Simulation summary

NbPt7 in C2/m by r2SCAN+D3(BJ)-ATM → density of states within about 0.4 eV of the Fermi level 0.752 states/eV per atom
Ta2Ru3Co3 in P-4m2, Pt substituting for Co (next to 4 Co, 4 Ru and 4 Ta), 1 in 12 by HSE → substitution energy -1.89 eV
Cu2AsO4 in I41/amd, neutral O_i center, 28 atoms per supercell, pure elements as reference by r2SCAN+D3(BJ)-ATM (remark: doubtful: it includes the strain energy of another functional's geometry) → formation energy 0.70 eV
Nb2CuCS2 in P3m1 by PBEsol+DMFT → largest lasting moment of a d shell in the paramagnet 0.070 μB, largest instantaneous moment of a d shell 1.675 μB
Ti3Ru (010) surface in Immm, slab thickness = 8.9 Å by HSE → density of states within about 0.2 eV of the Fermi level 0.661 states/eV per atom
Mg2STe in I-42d by r²SCAN → elastic constant C44 25.77 GPa, Poisson's ratio (Hill average) 0.340, longitudinal speed of sound in a polycrystal 4.760 km/s, transverse speed of sound in a polycrystal 2.344 km/s, elastic Debye temperature 259.4 K
Sc3SnO in C2/m, Bi_Sn center, 1 of 6 replaced by WC → density of states within about 0.4 eV of the Fermi level 0.850 states/eV per atom
Sr2Ag2Ge (010) surface in C2/c, slab thickness = 8.9 Å by rev-vdW-DF2 (remark: doubtful: it includes the strain energy of another functional's geometry) → surface energy 0.82 J/m²
SrSbS2I in P21/m by HISS → calculated smallest direct gap 3.251 eV
Hf3ZrFe4Cu2 in P1 by HSE (remark: doubtful: it includes the strain energy of another functional's geometry) → formation energy 0.48 eV per atom
CoFe (110) surface in Pm-3m, slab thickness = 4.0 Å by LDA → surface energy 2.78 J/m²
Ga2SeS in P-3m1, 2D form, 3 ML by PBEsol+D3(BJ) → calculated band gap 1.65 eV